## PbGe<sub>3</sub>O<sub>8</sub> (space group C2/m, no. 12), +1.6% uniaxial strain along [010]
SCAN results
conduction-band effective mass: 0.17 m0

## Ag<sub>3</sub>NbSe<sub>2</sub>Te<sub>2</sub> (space group Fmm2, no. 42), on the lattice of K3NbSe2Te2
DFT-PBEsol results
remark: doubtful
conduction-band effective mass: 1.28 m0